Computed values

Compound	Case	Functional	Remark	Vacuum-level shift on going from the negatively to the positively polarised face [eV]
slab model of the orthorhombic Pca21 ZrO2 (001) surface (free-standing, 6 cation layers)	polar axis [001], (1×2) surface cell of 53 Å² with 2 × (OH⁻ adsorbed on the P+ surface, H⁺ on the P− surface)	PBEsol on r²SCAN+rVV10 geometries	not checked against measurements; sensitive to the arrangement of H	0.88
slab model of the orthorhombic Pca21 Hf0.5Zr0.5O2 (101) surface (free-standing, 6 cation layers)	polar c axis, layer-by-layer Hf/Zr ordering, coverage of 3 H2O on each face with 1 H⁺ relocated from the positive to the negative face, both per 37 Å²	r²SCAN on r²SCAN+rVV10 geometries	not checked against measurements; sensitive to the arrangement of H	1.26
a free-standing (101) film of 5 cation layers cut from polar orthorhombic (Pca21) HfO2	polar axis c, bare	HSE06 on r²SCAN+rVV10 geometries	not checked against measurements; it may have no barrier to the lower form; only metastable	-1.26